First-principles data

r2SCAN-D4//rev-vdW-DF2 gives the sublimation Y2(C5H4Me)4(OiPr)2(s) → Y2(C5H4Me)4(OiPr)2(g) (molecular crystal, space group P21/c, 2 formula units per primitive cell) (remark: the same calculation in rev-vdW-DF2 missed its lab check on differences between like compounds) a magnitude of the static lattice energy (vibrations neglected) of 152.9 kJ/mol, a ΔH_sub(298 K) estimated as ΔE_static − 2RT of 148.0 kJ/mol and a D4 contribution to ΔE_sub (static) of 95.7 kJ/mol.